Compound & System & Functional & Remark & log10 k$_{des}$ (s⁻¹) at 200 °C & log10 k$_{des}$ (s⁻¹) at 300 °C & log10 k$_{des}$ (s⁻¹) at 400 °C \\
\hline
atomic I adsorbed on Al/Cu-terminated θ-CuAl2(101) & - & detailed balance with unit sticking on RPBE//rev-vdW-DF2 & the same calculation in rev-vdW-DF2 missed its lab check on binding energies & -11.2 & -6.8 & -3.7 \\
cyclo[C(CH2CH3)CH2CH2CH2CH] adsorbed on Al-terminated NiAl(100) & - & detailed balance with unit sticking on rev-vdW-DF2 & this method missed its lab check on binding energies & 0.0 & 3.2 & 5.4 \\
Ir(hfac)(CO)2 adsorbed on Ir(100) & hfac: hexafluoroacetylacetonate & detailed balance with unit sticking on rev-vdW-DF2 & this method missed its lab check on binding energies & -18.6 & -12.1 & -7.6 \\
Al(N(CH3)2)Cl2 adsorbed on Al/Cu-terminated η2-CuAl(001) (axes b < c < a) & - & detailed balance with unit sticking on RPBE//rev-vdW-DF2 & the same calculation in rev-vdW-DF2 missed its lab check on binding energies & 3.2 & 5.8 & 7.6 \\
cyclo[C(CHCHO)CHCHCHCH] adsorbed on Rh(100) & - & detailed balance with unit sticking on rev-vdW-DF2 & this method missed its lab check on binding energies & -32.2 & -23.1 & -16.8 \\
CH$_3$CH(CH$_3$)NCCH$_2$ adsorbed on the NiSi (010) facet terminated by nickel and silicon (b axis shortest, c axis longest) & - & detailed balance with unit sticking on rev-vdW-DF2 & this method missed its lab check on binding energies & -10.9 & -5.6 & -2.0 \\
CH3C(CH2)CH3 adsorbed on Al-terminated Ni2Al3(10-11) & - & detailed balance with unit sticking on r2SCAN+rVV10//rev-vdW-DF2 & the same calculation in rev-vdW-DF2 missed its lab check on binding energies & 1.3 & 4.1 & 6.1 \\
AlClI2 adsorbed on Al-terminated D023-ZrAl3(110) & - & detailed balance with unit sticking on r2SCAN+rVV10//rev-vdW-DF2 & the same calculation in rev-vdW-DF2 missed its lab check on binding energies; some starts fell apart, so it may be short-lived & -9.6 & -5.0 & -1.7 \\